Simulation summary

According to r2SCAN, ZrPd2Au (I4/mmm) (at 10 gigapascals) has a lowest q = 0 optical phonon frequency ν_opt (minus sign if imaginary) of 133.7 cm^-1. According to r2SCAN, Mg2ScPd3 (P4/mmm) (+3% strain along the [110] axis, no transverse cell relaxation) has a lowest q = 0 optical phonon frequency ν_opt (minus sign if imaginary) of 78.33 cm^-1. According to CHGNet 0.3.0 (machine-learned potential), AlVO4 (aluminium orthovanadate) (F-43m) (-2% isotropic strain within the (001) plane) has a lowest q = 0 optical phonon frequency ν_opt (minus sign if imaginary) of -93.52 cm^-1. According to LDA, CdCoS2 (P-4m2) (remark: not the ground state; doubtful: it relaxed to a cell whose proportions differ from the given one's by over 8%) has a lowest q = 0 optical phonon frequency ν_opt (minus sign if imaginary) of 65.44 cm^-1.